DFT results

formula	symmetry	case	functional	remark	result
CrAlF6	Fm-3m	on the lattice of MoAlF6	r²SCAN	doubtful	reciprocal of the direction-averaged inverse hole effective mass 4.335 m₀
Co4Ru3Al intermetallic	Cm, no. 8	-	PBEsol	-	net spin moment 0.58 Bohr magnetons per atom
Cr3Fe5 intermetallic	Cmmm, no. 65	+2% equibiaxial strain in (001), other strain components zero	MEAM (force field)	-	E_strained − E_unstrained 10.41 meV/atom; average of the two in-plane principal stresses (tension taken as positive) 6.666 GPa
CaCoCu4O6 (calcium cobalt copper oxide)	Pmm2, no. 25	-	PBEsol	-	net spin moment 0.21 Bohr magnetons per atom